## HfV2O6 (space group Pmn2_1, #31)
r2SCAN+U results
net magnetic moment μ: 0.22 μB per atom

## zincblende MgSe
r2SCAN+rVV10 results
volume: 26.0 Å³ per atom

## BeGeP2(110) surface (space group I-42d, #122)
r2SCAN results
surface energy: 1.12 J m⁻²

## HfTaN (space group P4/nmm, #129)
r2SCAN, with independent particles results
extinction coefficient k of the film at 365 nm: 1.52
n_film(365 nm): 2.49

## Sc4SiTe3 (space group P2/c, #13)
phonons alone in r2SCAN, at 300 K results
electronic mean free path ℓ at T = 300 K calculated with r²SCAN: 7.5 nm

## Ba2CrNbO6 (space group P6_3/mmc, #194)
r2SCAN results
remark: without scattering by spins
r2SCAN phonon thermal conductivity in the a direction at 300 K from Boltzmann transport theory: 5.37 W/mK
phonon thermal conductivity along b at 300 K from r²SCAN Boltzmann transport calculations: 5.37 W/mK
phonon thermal conductivity along the c axis at 300 K from r2SCAN Boltzmann transport calculations: 5.02 W/mK
isotopically pure average lattice thermal conductivity at 300 K (r2SCAN, BTE): 5.31 W/mK
highest principal lattice thermal conductivity (LTC) at 300 K from an r2SCAN phonon BTE calculation: 5.37 W/mK

## Cs2PdBi2 (space group Cmcm, #63)
Boltzmann equation in r2SCAN results
mean fractional phonon linewidth ⟨Γ/ω⟩ at T = 300 K from r²SCAN: 13.4 %

## Cu2CdSiTe2S2 (space group C2, #5)
r2SCAN+rVV10 results
volume: 22.9 Å³ per atom

## cubic Laves phase CaAl2
r2SCAN results
r2SCAN electron-phonon resistivity at 300 K in the lowest-resistivity direction: 10.13 micro-ohm cm

## NaSn4S8 (space group C2/m, #12)
r2SCAN+rVV10 results
G-modulus: 15 GPa
Young modulus: 39 GPa

## Y4Se3S (space group I4/mmm, #139)
r2SCAN results
volume: 23.2 Å³ per atom

## NaBaP (space group P-62m)
HSE06 results
theoretical VBM–CBM gap: 1.55 eV

## Ti6IrGa (space group Pm-3), (321) surface
LDA results
vacuum work function: 3.92 eV

## ilmenite-type MgGeO3, temperature: 300
Boltzmann equation in r2SCAN results
lattice thermal conductivity (κ_xx + κ_yy + κ_zz)/3 at 300 K (r2SCAN, BTE): 16.94 W/mK
smallest principal value of the lattice thermal conductivity tensor at 300 K calculated with the r²SCAN functional: 14.6 W/mK
κ_L,max/κ_L,min at 300 K (r2SCAN, BTE): 1.24
average relative linewidth ⟨Γ/ω⟩ at 300 K from the r2SCAN phonon Boltzmann equation: 1.16 %
proportion of κ_L due to wave-like phonon tunnelling at 300 K (Boltzmann equation, r2SCAN): 2.15 %

## chalcopyrite ZnGeSb2
PBEsol results
formation energy per atom: 0.02 eV atom⁻¹

## WCl4 (space group C2/m)
rev-vdW-DF2 results
volumetric mass density: 4.68 g/cm3
ΔE vs. competing phases: -24 meV per atom
experiment: density = 4.624 g/cm³